SnPbSi4C5Ge (Pm) by DFT-PBE => energy of mixing from Sn2Si4C5Ge and Pb2Si4C5Ge in the Pm structure -9.300 meV/atom